DFT (LDA) gives a (100)-oriented surface of β-Sn (I41/amd) (5.9 Å slab) a N(E) within ~0.2 eV of EF of 0.588 states/eV per atom.
WC predicts that a (001)-oriented surface of RuO2 (P42/mnm) (7.7 Å slab) has a N(E) within ~0.2 eV of EF of 0.486 states/eV per atom.
DFT-PBE predicts that a (111)-oriented surface of body-centered cubic Au (16.2 Å slab) has a N(E) within ~0.2 eV of EF of 0.272 states/eV per atom.
PBE+rVV10L predicts that a (001)-oriented surface of bct In (9.2 Å slab) has a N(E) within ~0.2 eV of EF of 0.543 states/eV per atom.
PW91 gives a (111)-oriented surface of NiAs2 (Fm-3m) (13.4 Å slab) a N(E) within ~0.2 eV of EF of 0.459 states/eV per atom.
DFT-PBEsol gives a (11-20)-oriented surface of LaI (P63/mmc) (9.9 Å slab) a N(E) within ~0.2 eV of EF of 0.820 states/eV per atom.
PW91 gives a (001)-oriented surface of face-centered cubic Co (7.0 Å slab) a N(E) within ~0.2 eV of EF of 1.214 states/eV per atom, a spin polarization around the Fermi energy of -74.65 % and a highest spin moment of any atom of 1.840 Bohr magnetons.
revPBE predicts that a (110)-oriented surface of tetragonal CrB (4.1 Å slab) (remark: doubtful) has a N(E) within ~0.2 eV of EF of 0.708 states/eV per atom.
DFT-PBE gives the (100) surface of LaAuAl3 (I4mm) (8.7 Å film) a N(E) within ~0.2 eV of EF of 0.650 states/eV per atom.
SCAN gives a (110) film of NaBi (about 12 Å thick ({100} on the underlying cubic axes), with Cd for the outermost Na) (remark: doubtful) a N(E) within ~0.2 eV of EF of 0.311 states/eV per atom.
DFT (LDA) gives a (110)-oriented surface of NiSiAs (F-43m) (7.9 Å slab) (remark: doubtful) a N(E) within ~0.2 eV of EF of 0.372 states/eV per atom.
DFT-r2SCAN gives a (001) thin film of PaC2 (thickness t ≈ 9 Å) a N(E) within ~0.2 eV of EF of 0.698 states/eV per atom.
WC predicts that the (001) surface of rock-salt GeC (Fm-3m) (10.8 Å film) has a N(E) within ~0.2 eV of EF of 0.348 states/eV per atom.
DFT-r2SCAN predicts that a (001)-oriented surface of YP (Fm-3m) (16.8 Å slab) has a N(E) within ~0.2 eV of EF of 0.046 states/eV per atom.
DFT-PBE predicts that the (11-20) surface of AuNiSb2 (P-3m1) (4.2 Å film) (remark: doubtful) has a N(E) within ~0.2 eV of EF of 0.583 states/eV per atom.
DFT-PBE gives the (010) surface of PtPdGe2 (Pmc21) (6.3 Å film) a N(E) within ~0.2 eV of EF of 0.519 states/eV per atom.